- Al5As2Sb3 in R3m: PET-OMAD-S (machine-learned potential) formation energy -0.21 eV per atom